Computed values

(11-20) CsCO$_3$ surface (space group R-3c, No. 167), slab thickness = 8.9 Å; PBEsol; surface energy: 0.2 J/m2
Pd3PtSn8 (space group Pm-3m); r2SCAN-L; energy of mixing from PtSn2 and PdSn2 in the Fm-3m structure: 3.044 meV/atom